DFT results

Q: What does r2SCAN+rVV10//rev-vdW-DF2 give for the reaction HCHO* → CH2* + O* on Ru(0001) precovered with 1.9 (Cp) per nm² (1.59 nm² cell) (remark: the same calculation in rev-vdW-DF2 missed its lab check on clean surfaces' barriers; the clean surface's cell may differ in width)?
A: The energy of the transition state less that on the clean surface, both relative to the gas is 0.08 eV.